Simulation summary

[HSE06-D3(BJ)//r2SCAN+rVV10] Si(111), with one H on each top Si atom, etch step (*Si)SiF3 + H2O(g) → *SiH + SiF3(OH)(g) (H2O breaking the last Si-Si back bond; once the site has reacted with 2 HF), 1.15 nm² cell (remark: r2SCAN+rVV10 missed its lab check on barriers; a lower path may exist): activation barrier (from the adsorbed state) = 1.60 eV, transition-state energy (relative to the separated reactants) = 1.41 eV, reverse barrier (from the adsorbed products) = 3.03 eV
[r2SCAN+rVV10] GaN(0001) with adsorbed H, reaction Ga(CH3)3(g) + H* → Ga(CH3)2* + CH4(g) (exchange with a surface group; the molecule's C atom bonds to the surface group's H atom, and the rest of the molecule stays on the surface) at a surface Ga atom, θ(H) = 3/4, in-plane cell area 1.05 nm² (remark: not checked against measurements; other bonds change too): activation barrier (from the start of the path) = 2.35 eV, transition-state energy (relative to the separated reactants) = 0.96 eV
[rev-vdW-DF2//r2SCAN+rVV10] bare (010) surface of β-Ga2O3, ligand transfer O* + SiF4 → O-SiF3* + F*, which hands F to a top Ga atom (originally bonded to 3 O), A = 1.37 nm² per surface cell (remark: not checked against measurements; a higher saddle may lie on the way; the saddle covers only a later part of the step; the surface is metastable, as it has a lower form): activation barrier (from the adsorbed state) = 0.13 eV, transition-state energy (relative to the separated reactants) = -1.46 eV
[r2SCAN+rVV10] clean, fully strained Si0.75Ge0.25(001)-2×1, lattice-matched in plane to Si (strain −1.0%), reaction SiH4(g) → SiH3* + H* (dissociative adsorption; SiH3 goes to the Ge atom and H to the Si atom) at the two atoms of one dimer (bare Si and bare Ge), lateral cell area of 2.36 nm² (remark: this method missed its lab check on barriers; one random arrangement of the alloy): activation barrier (from the adsorbed state) = 0.40 eV, transition-state energy (relative to the separated reactants) = -0.05 eV, reverse barrier = 1.85 eV, overall barrier (largest rise from any state to a later one) = 0.40 eV
[r2SCAN on r2SCAN+rVV10 geometries] hydrogenated amorphous SiCN with 39 atomic percent hydrogen (simulated as Si36N22C28H54), reaction Si-C + CH3OH → Si-OCH3 + H-C of one molecule with one Si-C bond, reaction at the bond whose TS lies lowest of those examined (remark: barely checked against measurements; the glass is a bond-switching model; probably about 0.2 eV too low, to judge by coupled cluster on molecules): activation barrier (from the molecule's lowest state beside the bond) = 0.96 eV
[r2SCAN+rVV10] amorphous Si3N4 surface with 4.3 NH2 nm⁻² and 4.3 NH nm⁻², reaction [C4H7O2]* + MoCl5 → Cl* + [C4H7O2]MoCl4 at a full inhibitor layer of butanoic acid (bound by nPrCOOH + NH2* → C4H7O2* + NH3; 4.3 per nm²), slab cell with a surface area of 1.16 nm² (remark: not checked against measurements; a structure isn't fully relaxed; from a constrained structure, not a true saddle; its edge-sharing tetrahedra may be unusually reactive; its electronic state is in doubt; one patch of a glass that a learned potential made; other bonds change too; the slab has a lower form): activation barrier (from the adsorbed state) = 4.28 eV
[optB88-vdW//r2SCAN+rVV10] amorphous Ta2O5 with 4.7 OH per nm², reaction O-H* + RuCpEt(CO)2 → O-RuEt(CO)2* + CpH (RuCpEt(CO)2 = dicarbonyl(cyclopentadienyl)(ethyl)ruthenium), 1.27 nm² cell (remark: r2SCAN+rVV10 missed its lab check on barriers; one patch of a glass that a learned potential made; the slab has a lower form): activation barrier (from the adsorbed state) = 1.45 eV, transition-state energy (relative to the separated reactants) = 0.14 eV
[ωB97M-V//r2SCAN+rVV10] OH-terminated amorphous SiO2 (4.1 OH nm⁻²), reaction CHO2* + H2O → HCOOH + OH* at a full inhibitor layer of HCOOH (bound by HCOOH + OH* → CHO2* + H2O; 4.1 per nm²), slab cell with a surface area of 1.45 nm² (remark: r2SCAN+rVV10 missed its lab check on layers' densities and losses; one patch of a glass that a learned potential made; the reference surface relaxed to a lower form; the slab has a lower form): activation barrier (from the adsorbed state) = 0.37 eV, transition-state energy (relative to the separated reactants) = -0.17 eV, reaction energy (from the separated reactants to the adsorbed products) = -0.77 eV, reaction energy (from the separated reactants to the separated products) = -0.25 eV, desorption energy of the gaseous product = 0.52 eV
[r2SCAN+rVV10] otherwise clean 2×1 surface of fully strained Si0.5Ge0.5(001) on Si, in-plane strain −2.0%, reaction Cl* + H* → HCl(g) (recombinative desorption) at neighbouring atoms of two dimers in one row (Ge-Cl and Ge-H), lateral cell area of 2.36 nm² (remark: this method missed its lab check on barriers; one random arrangement of the alloy; the saddle may be that of another motion): activation barrier = 1.39 eV, reverse barrier (from the adsorbed products) = 0.10 eV, overall barrier (largest rise from any state to a later one, desorption included) = 1.73 eV
[rev-vdW-DF2//r2SCAN+rVV10] bare Ru(0001), reaction Et2S → C2H5S* + C2H5* (Et2S = diethyl sulfide), 1.01 nm² cell (remark: r2SCAN+rVV10 missed its lab check on barriers; a lower path may exist): activation barrier (from the adsorbed state) = 0.85 eV, transition-state energy (relative to the separated reactants) = -1.27 eV
[RPBE//r2SCAN+rVV10] otherwise clean Ge (001)-2×1 surface with −1.5% in-plane lattice strain, reaction Cl* + H* → HCl(g) (recombinative desorption) at the two atoms of one dimer (Ge-Cl and Ge-H), lateral cell area of 2.48 nm² (remark: r2SCAN+rVV10 missed its lab check on barriers): activation barrier = 1.42 eV, reverse barrier (from the adsorbed products) = 0.12 eV, overall barrier (largest rise from any state to a later one, desorption included) = 1.42 eV
[r2SCAN+rVV10] OH-terminated amorphous Al2O3 (7.2 OH nm⁻²), reaction [C5H7O2]* + MoOCl4 → Cl* + [C5H7O2]MoOCl3* at a full inhibitor layer of acetylacetone (enol) (bound by Hacac + OH* → C5H7O2* + H2O; 3.6 per nm²), slab cell with a surface area of 1.11 nm² (remark: not checked against measurements; a higher saddle may lie on the way; an unconfirmed saddle; one patch of a glass that a learned potential made; the adsorbed precursor is ionized, so this holds only at about one per cell; the slab has a lower form): activation barrier (from the adsorbed state) = 3.12 eV
[rev-vdW-DF2//r2SCAN+rVV10] NiAl(110) with 1.1 Br per nm² on the terrace, etch step *NiBr + *Br → NiBr2(g) (the Ni is an adatom, and takes Br from the terrace), A = 0.92 nm² per surface cell (remark: not checked against measurements): activation barrier = 0.14 eV, reverse barrier (from the adsorbed products) = 0.14 eV
[ωB97M-V//r2SCAN+rVV10] hydroxylated bixbyite In2O3(111) surface with a bridging OH density of 3.4 nm⁻², reaction O-H* + In(acac)3 → O-In(acac)2* + Hacac (first ligand exchange), lateral cell area of 1.78 nm² (remark: r2SCAN+rVV10 missed its lab check on barriers; crowded by its periodic images): activation barrier (from the adsorbed state) = 0.59 eV, transition-state energy (relative to the separated reactants) = -1.55 eV, reverse barrier (from the adsorbed products) = 0.17 eV
[RPBE//r2SCAN+rVV10] amorphous InGaZnO4 with a surface OH concentration of 6.9 per nm², reaction O-H* + SiH3(NiPr2) → O-SiH3* + HNiPr2 (first ligand exchange), lateral cell area of 1.16 nm² (remark: r2SCAN+rVV10 missed its lab check on barriers; a higher saddle may lie on the way; one patch of a glass that a learned potential made): activation barrier (from the adsorbed state) = 0.33 eV, transition-state energy (relative to the separated reactants) = 0.90 eV, overall barrier (largest rise from any state to a later one, desorption included) = 0.90 eV
[RPBE//r2SCAN+rVV10] bare Mo(110), reaction CH3S* → CH3* + S* at a full inhibitor layer of methanethiol (bound by MeSH → CH3S* + ½ H2; 7.8 per nm²), 1.54 nm² cell (remark: r2SCAN+rVV10 missed its lab check on layers' densities and losses): activation barrier = 0.84 eV
[r2SCAN+rVV10] OH-terminated amorphous TiO2 (4.1 OH nm⁻²), reaction HfCp2Me2 → Hf(C5H5)2Me* + Me* (HfCp2Me2 = bis(cyclopentadienyl)dimethylhafnium), slab cell with a surface area of 1.46 nm² (remark: this method missed its lab check on barriers; a lower path may exist; one patch of a glass that a learned potential made): activation barrier (from the adsorbed state) = 0.53 eV, transition-state energy (relative to the separated reactants) = -0.57 eV
[RPBE//r2SCAN+rVV10] (2×1) oxygen-covered W(110) surface (½ ML in threefold sites), reaction H2 → H* + H* (with one H going to the surface's O), slab cell with a surface area of 1.13 nm² (remark: r2SCAN+rVV10 missed its lab check on barriers; a lower path may exist): activation barrier (from the adsorbed state) = 1.15 eV, transition-state energy (relative to the separated reactants) = 1.17 eV
[optB88-vdW//r2SCAN+rVV10] amorphous WO3 with 4.1 OH per nm² (a model of tungsten's native oxide), reaction SiMe3(NMe2) → SiMe3* + NMe2* (SiMe3(NMe2) = (dimethylamino)trimethylsilane), 1.46 nm² cell (remark: r2SCAN+rVV10 missed its lab check on barriers; one patch of a glass that a learned potential made): activation barrier (from the adsorbed state) = 0.92 eV, transition-state energy (relative to the separated reactants) = -0.09 eV
[rev-vdW-DF2//r2SCAN+rVV10] otherwise hydrogen-terminated 4H-SiC(000-1) surface with steps one bilayer high, reaction C2H2(g) → C2H2* (addition to dangling bonds; one C atom bonds to each site) at two neighbouring atoms of a step's edge (bare Si and bare Si), lateral cell area of 2.62 nm² (remark: r2SCAN+rVV10 missed its lab check on barriers; a spin crossing wasn't calculated; a structure isn't fully relaxed; its electronic state is in doubt): activation barrier (from an intermediate) = 0.09 eV, transition-state energy (relative to the separated reactants) = -0.17 eV, reverse barrier = 3.81 eV, overall barrier (largest rise from any state to a later one) = 0.09 eV
[optB88-vdW//r2SCAN+rVV10] bare Cu(111), reaction SiH2I2 → SiHI2* + H*, 0.88 nm² cell (remark: r2SCAN+rVV10 missed its lab check on barriers; the adsorbed molecule has a nearly broken bond): activation barrier (from the adsorbed state) = 1.31 eV
[r2SCAN+rVV10] bare ZrN(100), etch step SF6(g) → 2 F (each on 1 Zr) + SF4 (on 1 Zr), where the SF4 is held only through its F, with no bond from its S to the surface (SF6 breaking its S-F bond), 1.36 nm² cell (remark: not checked against measurements; no saddle was found): activation barrier (from the start of the path) = 0.00 eV
[r2SCAN+rVV10] surface-fluorinated bixbyite Y2O3(111) (F coverage: 3.1 atoms/nm²), ligand transfer F* + Si(CH3)4 → CH3* + SiF(CH3)3, which hands CH3 to a top Y atom (originally bonded to 3 O and 3 F), A = 1.94 nm² per surface cell (remark: this method missed its lab check on barriers): activation barrier (from the adsorbed state) = 2.85 eV, transition-state energy (relative to the separated reactants) = 2.36 eV, reverse barrier (from the adsorbed products) = 2.00 eV, overall barrier (largest rise from any state to a later one, desorption included) = 2.85 eV
[rev-vdW-DF2//r2SCAN+rVV10] amorphous MoO3 with 4.1 × 10¹⁴ OH/cm² (model of Mo native oxide), reaction Mo(CO)6 → Mo(CO)5* + CO, slab cell with a surface area of 1.46 nm² (remark: r2SCAN+rVV10 missed its lab check on barriers; from a constrained structure, not a true saddle; one patch of a glass that a learned potential made): activation barrier (from the adsorbed state) = 1.35 eV, transition-state energy (relative to the separated reactants) = 0.74 eV